DFT results

La2MgTl (#225) was studied in LDA (VWN), where its density of states within about 0.2 eV of the Fermi energy equals 0.978 states/eV per atom and its ⟨v_F⟩ equals 2.380 10⁵ m/s.

Within vdW-DF-cx, 3R-NbS2 ([0001], [11-20] shear strain component = +0.75%) is found to have a density of states within about 0.2 eV of the Fermi energy of 0.861 states/eV per atom and a ⟨v_F⟩ of 2.511 10⁵ m/s.